crystal  space group  case  method  result
MoS2  -  sheet, +0.5% uniaxial strain along a shortest lattice vector  PBE  ionization potential 5.91 eV
orthorhombic HZO  Pmmn, orthorhombic  -1.5% (001) biaxial strain  r2SCAN  unit cell dimension a 3.528 angstrom; cell parameter along the b axis 3.528 angstrom; unit-cell edge length c 10.47 angstrom; density ρ 8.502 g/cm³; ⟨dNN⟩ 2.048 angstrom; shortest O–neighbor distance in the first coordination shell 2.042 angstrom